Calculated properties

compound	system	method	remark	result
native copper oxide modeled as Cu2O(100) with 5.6 bridging OH nm⁻²	reaction O-H* + MoOCl4 → O-MoOCl3* + HCl, 1.43 nm² supercell	optB88-vdW//r2SCAN+rVV10	r2SCAN+rVV10 missed its lab check on barriers; a spin crossing wasn't calculated	apparent activation energy relative to the separated reactants -1.68 eV
the aqueous equilibrium C3H4N2 ⇌ C3H3N2⁻ + H⁺	ligand, in any protonation state: pyrazole	PBE0-D3(BJ)/SMD//B3LYP-D4 with no outer waters and a literature proton hydration energy	the same calculation in ωB97M-V/SMD missed its lab check; the method's mean absolute error on like measurements is 3.8 log units	pKa (25 °C) 21.3
gas-phase ion-pair formation e⁻ + SiMe3(nBu) → SiMe2(nBu)⁺ + CH3⁻ + e⁻	-	ωB97M-V//ωB97X-D3(BJ)	not checked against measurements	thermochemical threshold at 0 K 9.58 eV
gaseous Al(N(CH3)2)3	-	PBE0-D3(BJ)	-	electric dipole moment 0.00 D; HOMO energy level -5.91 eV; calculated ΔE_HOMO-LUMO 5.60 eV; E_ZPE 649.1 kJ/mol; standard molar entropy at 298 K 486 J/(mol K)
polar o-phase (Pca21) ZrO2 (111) film with 5 layers of metal ions and vacuum on both sides	bulk P along [001], H2O surface density of 1 per 46 Å² on each of the two faces	PBEsol on r2SCAN+rVV10 geometries	not checked against measurements; it may have no barrier to the lower form; sensitive to the arrangement of H; only metastable	vacuum-level shift on going from the negatively to the positively polarised face -1.42 eV
amorphous In-Ga mixed oxide with a molar In-to-Ga ratio of 1:1	O atom (bonded to 3 In; 3.91 Å from the defect) at interstitial H (charge +1; as a hydroxyl; nearest metals Ga at 2.3 Å, Ga at 2.3 Å, Ga at 2.5 Å, Ga at 2.9 Å and In at 3.2 Å)	r²SCAN	such values missed their lab check; a learned potential made the glass	C_Q(¹⁷O) 5.28 MHz; EFG tensor asymmetry 0.48
H:Si(001)-2×1	loss peak (mostly the Si-H stretch of SiH2 bonded to two Si; the higher in wavenumber of 2 such) in the infrared difference spectrum (after less before, reacting groups only, field normal to the surface, 20 cm-1 line width) of the step H* + H* → H2(g) (with both atoms from the first of two neighbouring top atoms that aren't dimerised (SiH-H and SiH-H); each site atom also has an outer H), cell area 2.4 nm²	r2SCAN+rVV10	the product may have lower forms	ω_harm 2207 cm-1
gas-phase dissociative ionization e⁻ + Si(OH)(OEt) → Si(OH) + OEt⁺ (rearranged) + 2 e⁻	-	r2SCAN-D4//ωB97X-D3(BJ)	not checked against measurements	thermochemical threshold at 0 K 10.98 eV